Simulation summary

According to r2SCAN+U, CoInTeO6 in No. 149 has a u_rms,∥c(O, 298 K) of 0.074 Å and a √⟨u_⊥c²⟩ of O at 298 K of 0.068 Å.
At the r2SCAN with spin–orbit coupling level, ZnBeTe2 in No. 115 shows an undoped Seebeck coefficient at 900 K in the density-of-states scattering model of -439 μV/K.